DFT results

According to r2SCAN molecular dynamics, the recoil ejection of SiF from the surface of Si(111) with one Si-Cl bond per outermost atom, of which 5.2 per nm² are converted to Si-F (SiF group with 3 Si–Si bonds to the solid and its Si at 2.06 Å below the outermost atom, launched as a whole along the outward normal, 1.15 nm² surface cell, T = 0 K) (remark: not checked against measurements) has an estimated final outward KE of escaped SiF following a recoil of 7.684 eV of 0.36 eV and an estimated final outward KE of escaped SiF following a recoil of 8.885 eV of 1.73 eV.